Calculated properties

Formula	Symmetry	Functional	Result
ordered GaP<sub>0.5</sub>Sb<sub>0.5</sub>	P3m1	DFT (PBE)	C<sub>33</sub> 130.3 GPa; C<sub>44</sub> 28.81 GPa; isotropic Poisson ratio (VRH) 0.244; estimated Vickers hardness (empirical correlation) 5.166 GPa; isotropic aggregate V<sub>P</sub> 4.587 km s⁻¹; aggregate shear-wave velocity V<sub>S</sub> 2.669 km s⁻¹
ordered GeS<sub>0.5</sub>Se<sub>0.5</sub>	Pmm2	DFT (PBE)	cell volume per atom 22.3 A^3/atom